Simulation summary

Formula	Space group	Theory	Result	measured
rhombohedral RbTlBi2S4	R-3m	r2SCAN	density 6.18 g/cm³; energy above competing phases 0 meV/atom; cohesive energy 3.10 eV/atom	-
yellow-phase caesium tin iodide	-	r2SCAN+rVV10	density 4.84 g/cm³; energy above competing phases -22 meV/atom; cohesive energy 2.79 eV/atom	-
cubic MgAuAl	F-43m	r2SCAN	density 6.94 g/cm³; states at Fermi level 0.38 per eV per atom	-
orthorhombic K2CuSb	Cmcm	r2SCAN	density 3.37 g/cm³; energy above competing phases 15 meV/atom; cohesive energy 2.45 eV/atom	-
rhombohedral LiAgNb2O6	R3	r2SCAN	density 5.65 g/cm³; energy above competing phases 31 meV/atom; cohesive energy 5.85 eV/atom	-
hexagonal La3PdAl3Ge2	P-62m	PBE	density 6.03 g/cm³; energy above competing phases 16 meV/atom; cohesive energy 4.55 eV/atom; states at Fermi level 0.48 per eV per atom	-
RbAuP	P41212	r2SCAN+rVV10	density 6.23 g/cm³; energy above competing phases 83 meV/atom; cohesive energy 3.19 eV/atom	-
orthorhombic ThAl3C	Cmcm	r2SCAN	density 6.14 g/cm³; energy above competing phases 166 meV/atom; cohesive energy 5.10 eV/atom; states at Fermi level 0.42 per eV per atom	-
monoclinic niobium(IV) selenide	C2/m	r2SCAN	density 6.03 g/cm³; energy above competing phases 45 meV/atom; cohesive energy 4.79 eV/atom; states at Fermi level 0.48 per eV per atom	NbSe2 (hexagonal, high-temperature form): density 6.46 g/cm³
hexagonal BaHg2	P6/mmm	r2SCAN	density 9.25 g/cm³; energy above competing phases -49 meV/atom; cohesive energy 1.57 eV/atom; states at Fermi level 0.85 per eV per atom	-
cubic PtCuBe2	Fm-3m	PBE	density 10.66 g/cm³; energy above competing phases -9 meV/atom; cohesive energy 4.59 eV/atom; states at Fermi level 0.31 per eV per atom	-
Na2Dy3O(BO3)3	Cm	r2SCAN	density 5.49 g/cm³; energy above competing phases 43 meV/atom	-
trigonal ScAlBr6	P312	r2SCAN+rVV10	density 3.98 g/cm³; energy above competing phases 14 meV/atom; cohesive energy 3.69 eV/atom	-
tetragonal holmium oxide telluride	I4/mmm	r2SCAN	density 8.68 g/cm³; energy above competing phases -115 meV/atom	-
cubic Sc2TcPt	Fm-3m	PBEsol	density 9.64 g/cm³; states at Fermi level 0.54 per eV per atom	-
Lu2RuCF2	Immm	r2SCAN	density 9.83 g/cm³; energy above competing phases 43 meV/atom; cohesive energy 6.25 eV/atom; states at Fermi level 0.21 per eV per atom	-